Calculated properties

At the PET-OMat-S (machine-learned potential) level, AlAsO6Sr2 in Fm-3m (+1% uniaxial strain along [111]) shows a strain energy of 1.160 meV per atom and a stress along the uniaxial loading direction (positive for tension) of 3.329 GPa. At the rVV10 level, ClFILa in R3m (+1.5% biaxial strain in the (0001) plane, other dimensions held) shows a strain energy of 4.890 meV per atom and an average in-plane stress (tensile positive) of 1.816 GPa.